DFT results

r2SCAN meta-GGA predicts that ScB2 on β-Ga2O3(-201) has a specific interface energy γ<sub>i</sub> of -2.25 J/m².